Within HSE06-D3(BJ)//r2SCAN+rVV10, the etch step (*O)SiF3 + HCl(g) → *OH + SiClF3(g) (HCl breaking the last Si-O back bond; once the site has reacted with 2 HF) on amorphous SiO2 with 1.4 × 10¹⁴ free OH groups/cm² (reacting Si initially has nearest neighbors F at 1.56, 1.57 and 1.58 Å and O at 1.59 Å and loses its bond to the one at 1.59 Å, 1.45 nm² cell) (remark: one patch of a glass that a learned potential made; one site of one small amorphous model; the surface is metastable, as it has a lower form) is found to have a computed E_g of the thin slab before reaction, surface states included of 6.79 eV, an E_HOMO (slab, before reaction, vs. vacuum) of -8.91 eV, a slab LUMO energy vs. vacuum before the reaction step of -2.13 eV, a computed electronic gap of the thin slab model at the TS geometry, counting surface states of 6.38 eV, a computed electronic gap of the thin product slab (surface states included, no gas-phase products present) of 6.77 eV and a position of the slab's highest occupied electronic level after the step and loss of any gaseous product (vacuum level set to zero) of -8.55 eV.
The etch step *GaF + HF(g) → *GaF-F + H (on 1 N) (HF splitting its H-F bond) on (10-10) face of GaN with one F adsorbed on each topmost Ga site and one H on each topmost N site (computational cell spanning 0.99 nm² in the surface plane) was studied in HSE06-D3(BJ)//r2SCAN+rVV10, where its computed E_g of the thin slab before reaction, surface states included equals 3.85 eV, its E_HOMO (slab, before reaction, vs. vacuum) equals -8.71 eV, its slab LUMO energy vs. vacuum before the reaction step equals -4.86 eV and its computed post-reaction thin-slab bandgap (products adsorbed, surface states included) equals 3.86 eV.
The etch step (*Ge)(*GeH)Ge(OH)2 + HF(g) → (*GeH)GeF(OH)2 + *GeH (HF breaking the Ge-Ge back bond; once the site has reacted with 1 H2O) on (110)-oriented germanium in which every top surface atom carries one H atom (computational cell spanning 1.36 nm² in the surface plane) was studied in HSE06-D3(BJ)//r2SCAN+rVV10 (remark: its k-points omit Γ, so the gap may be too wide), where its computed E_g of the thin slab before reaction, surface states included equals 2.39 eV, its E_HOMO (slab, before reaction, vs. vacuum) equals -5.19 eV, its slab LUMO energy vs. vacuum before the reaction step equals -2.81 eV and its computed post-reaction thin-slab bandgap (products adsorbed, surface states included) equals 2.46 eV.
The etch step (*Ge)2GeCl2 → the surface without it + GeCl2(g) (GeCl2 leaving; once the site has reacted with 1 HCl) on Si0.5Ge0.5(100)(2×1) with two Cl per dimer (one on each atom) (at the Ge that starts bonded to Cl at 2.17, Cl at 2.18, Ge at 2.45 and Ge at 2.46 Å, whose 2.45 Å bond breaks, whose 2.46 Å bond breaks, 1.22 nm² cell) was studied in HSE06-D3(BJ)//r2SCAN+rVV10 (remark: includes the strain of a crowded layer; its k-points omit Γ, so the gap may be too wide; one random arrangement of the alloy), where its computed E_g of the thin slab before reaction, surface states included equals 1.93 eV, its E_HOMO (slab, before reaction, vs. vacuum) equals -6.62 eV, its slab LUMO energy vs. vacuum before the reaction step equals -4.69 eV, its computed electronic gap of the thin product slab (surface states included, no gas-phase products present) equals 0.97 eV, its position of the slab's highest occupied electronic level after the step and loss of any gaseous product (vacuum level set to zero) equals -6.60 eV and its vacuum-referenced energy of the slab's lowest unoccupied state after reaction and desorption of any volatile product equals -5.63 eV.
Within HSE06-D3(BJ)//r2SCAN+rVV10, the reaction GeH3SiH3(g) → GeH3* + SiH3* (dissociative adsorption) at the two atoms of one dimer (bare Si and bare Si) on otherwise saturated H/Si(001)-(2×1) surface (calculated in a cell of 2.36 square nanometers) (remark: its k-points omit Γ, so the gap may be too wide) is found to have a computed thin-slab E_g including surface states prior to reaction of 1.56 eV, a pre-reaction HOMO level of the slab relative to E_vac of -5.34 eV, an energy of the slab's lowest unoccupied state relative to the vacuum level before reaction of -3.78 eV, a computed E_gap (thin slab, incl. surface states, TS) of 1.59 eV and a computed electronic gap of the thin slab model with its surface states after reaction and before any product desorbs of 2.41 eV.
Within HSE06-D3(BJ)//r2SCAN+rVV10, the etch step (*N)SiF3 + HCl(g) → *NH + SiClF3(g) (HCl breaking the last Si-N back bond; once the site has reacted with 2 HF; the site also has a dative bond to *NH2) on amorphous Si3N4 functionalized with NH2 (4.3/nm²) and NH (4.3/nm²) (scission of the 1.73 Å bond at five-coordinate Si, initially bound to F (1.61, 1.61, 1.63 Å) and N (1.73, 2.15 Å), 1.16 nm² cell) (remark: one patch of a glass that a learned potential made; one site of one small amorphous model; the surface is metastable, as it has a lower form) is found to have a computed E_g of the thin slab before reaction, surface states included of 4.64 eV, an E_HOMO (slab, before reaction, vs. vacuum) of -5.59 eV and a slab LUMO energy vs. vacuum before the reaction step of -0.95 eV.